Simulation summary

- PtSTe [P63mc, No. 186], 2D slab, 5 ML: LDA density of states within about 0.2 eV of the Fermi level 0.528 states/eV per atom
- 3R-tantalum(IV) sulfide [R3m, No. 160], 2D slab, 1 monolayer: PBE+D3(BJ) density of states within about 0.2 eV of the Fermi level 0.747 states/eV per atom
- TiMoN2, (10-10) film, about 7 Å thick, with As for the outermost N: PW91 density of states within about 0.2 eV of the Fermi level 0.652 states/eV per atom
- TiVSi2 [Immm], (100) surface, 3.4 Å film: PBEsol density of states within about 0.2 eV of the Fermi level 0.970 states/eV per atom
- FeSi-type PdAl: PBE density of states within about 0.2 eV of the Fermi level 0.264 states/eV per atom
- Zr3Ti2N5 [C2/m], (100) surface, 7.1 Å film: PBE density of states within about 0.2 eV of the Fermi level 0.491 states/eV per atom
- TaVH [Fdd2, No. 43], (010) facet, 4.5 Å thick film: PBE density of states within about 0.2 eV of the Fermi level 0.790 states/eV per atom
- 1T-chromium ditelluride, 2D slab, 3 ML: r2SCAN+rVV10 density of states within about 0.2 eV of the Fermi level 0.453 states/eV per atom, spin polarisation near the Fermi level 37.39 %, largest spin moment on one atom 2.966 μB
- B27-titanium monoboride, (001) facet, 4.5 Å thick film: PBEsol density of states within about 0.2 eV of the Fermi level 1.008 states/eV per atom
- B2S2Te [P-3m1, No. 164], 2D slab, 2 ML: PBE+D3(BJ) (remark: doubtful: differences from other cells or methods may come from unequal k-meshes, smearings or other settings) density of states within about 0.2 eV of the Fermi level 0.298 states/eV per atom
- AlCu [R-3m, No. 166], (10-10) facet, 6.4 Å thick film: r2SCAN+D3(BJ) density of states within about 0.2 eV of the Fermi level 0.300 states/eV per atom
- monoclinic cobalt monogermanide, (100) facet, 11.4 Å thick film: PBEsol density of states within about 0.2 eV of the Fermi level 0.717 states/eV per atom
- YCu2Er [Fm-3m, No. 225], (110) facet, 4.8 Å thick film: PBEsol density of states within about 0.2 eV of the Fermi level 2.198 states/eV per atom, spin polarisation near the Fermi level -58.46 %, largest spin moment on one atom 2.400 μB
- Cu2InAl3 [Fmm2, No. 42], (110) facet, 6.6 Å thick film: PW91 (remark: doubtful) density of states within about 0.2 eV of the Fermi level 0.312 states/eV per atom
- CaF2-type nickel disilicide: LDA density of states within about 0.2 eV of the Fermi level 0.305 states/eV per atom, mean Fermi velocity 6.975 10⁵ m/s
- L10 CoNi, (110) facet, 8.6 Å thick film: r²SCAN density of states within about 0.2 eV of the Fermi level 0.823 states/eV per atom, spin polarisation near the Fermi level -68.97 %, largest spin moment on one atom 2.090 μB
- TaNbAsP [Imm2, No. 44]: PBEsol density of states within about 0.2 eV of the Fermi level 0.174 states/eV per atom, mean Fermi velocity 3.417 10⁵ m/s
- CuPt-type PtAg, (11-20) facet, 6.9 Å thick film: PBEsol (remark: doubtful) density of states within about 0.2 eV of the Fermi level 0.572 states/eV per atom
- TiTaSi4 [F222, No. 22], (110) facet, 4.1 Å thick film: PBEsol density of states within about 0.2 eV of the Fermi level 0.697 states/eV per atom
- BaSn5, (11-20) slab, about 8 Å thick, with lead in place of the outermost tin: r²SCAN (remark: doubtful) density of states within about 0.2 eV of the Fermi level 0.514 states/eV per atom
- ZrTi3N4 [R-3m]: r²SCAN density of states within about 0.2 eV of the Fermi level 0.397 states/eV per atom
- RuPt4, (001) slab, parent-cubic {110} orientation, thickness of about 14 Å, with replacement of the outermost platinum by palladium: revPBE density of states within about 0.2 eV of the Fermi level 1.132 states/eV per atom
- HfZrSe2Te2 [Pm, No. 6], 2D slab, 1 monolayer: LDA density of states within about 0.2 eV of the Fermi level 0.219 states/eV per atom
- YRh2Si2 [I4/mmm, No. 139], (100) facet, 6.0 Å thick film: r²SCAN density of states within about 0.2 eV of the Fermi level 0.545 states/eV per atom
- FeRh2Ni [P-6m2], (11-20) surface, 7.8 Å film: revPBE (remark: doubtful) density of states within about 0.2 eV of the Fermi level 1.956 states/eV per atom
- body-centered cubic gold, (111) facet, 17.8 Å thick film: r²SCAN density of states within about 0.2 eV of the Fermi level 0.275 states/eV per atom
- W3Re [R-3m, No. 166], (0001) facet, 5.4 Å thick film: revPBE density of states within about 0.2 eV of the Fermi level 0.843 states/eV per atom
- BaCoNiAs2 [I-4m2, No. 119]: PBEsol density of states within about 0.2 eV of the Fermi level 0.988 states/eV per atom, spin polarisation near the Fermi level -17.41 %, largest spin moment on one atom 0.671 μB
- TaW2N3 [P-6m2], (11-20) surface, 7.3 Å film: rev-vdW-DF2 density of states within about 0.2 eV of the Fermi level 0.442 states/eV per atom
- Hf2Zr2N3 [R3m], (11-20) surface, 6.4 Å film: PBE density of states within about 0.2 eV of the Fermi level 0.651 states/eV per atom
- fcc copper, (311) facet, 4.3 Å thick film: PBE density of states within about 0.2 eV of the Fermi level 0.288 states/eV per atom
- hR6-calcium disilicide: PW91 density of states within about 0.2 eV of the Fermi level 0.170 states/eV per atom